With ωB97M-V//ωB97X-D3(BJ), we obtain for OH⁻ formation from gaseous ZrCl₂(OH)₂ by electron-induced ion-pair dissociation, leaving ZrCl₂(OH)⁺ (remark: not checked against measurements) a thermochemical threshold energy at 0 K of 11.07 eV.
Calculations on dissociative attachment of a free electron to an isolated BH molecule producing B and H⁻ with B2GP-PLYP-D3(BJ)//ωB97X-D3(BJ) (remark: not checked against measurements) yield a thermochemical threshold energy at 0 K of 2.89 eV.